{"formula": "FeCoAu2", "sg": "P4/mmm", "case": "compare: mixture", "xc": "RPBE against the same mixture relaxed again", "energy above the competing-phase mixture (RPBE) [meV/atom]": 218}
{"formula": "trigonal Pd5NiBa3", "sg": "#164", "case": "compare: mixture", "xc": "RPBE against the same mixture relaxed again", "energy above the competing-phase mixture (RPBE) [meV/atom]": 56}
{"formula": "tetragonal CoNbY", "sg": "#129", "case": "compare: mixture", "xc": "RPBE against the same mixture relaxed again", "energy above the competing-phase mixture (RPBE) [meV/atom]": -2}
{"formula": "tetragonal RaTl2GeTe4", "sg": "#114", "case": "compare: mixture", "xc": "RPBE against the same mixture relaxed again", "energy above the competing-phase mixture (RPBE) [meV/atom]": 15}